DFT results

Q: What does DFT (PBEsol) give for cubic Li2PdAl (F-43m, No. 216) (same cell size and shape as Li2PdIn)?
A: The mean nearest-neighbour distance is 2.732 Å and the ⟨d⟩ from the Al site to its 8 NNs is 2.732 Å.

Q: What does DFT (r2SCAN) give for Cu2InAlS4 (I-42m) (on the lattice of Cu2GaAlS4)?
A: The mean nearest-neighbour distance is 2.260 Å and the ⟨d⟩ from the In site to its 4 NNs is 2.440 Å.